Simulation summary

[r2SCAN] cubic perovskite strontium metasilicate, neutral O self-interstitial (O_i), supercell size: 40 atoms: theoretical widest gap near the Fermi level = 4.157 eV, theoretical gap between filled and empty levels = 4.157 eV
[r2SCAN+D3(BJ)] β-gallium monosulfide in P6_3/mmc, hexagonal, ultrathin sheet, 1 layer thick: electron affinity = 3.63 eV
[PBE] NbBiCl (niobium bismuth chloride) in P3m1, trigonal (remark: doubtful: it includes the strain energy of another functional's geometry): energy of formation = -0.40 eV per atom
[PBEsol] CuPt-ordered In2PAs in R3m, (11-20) surface, 6.3 Å film: surface energy = 0.64 J/m²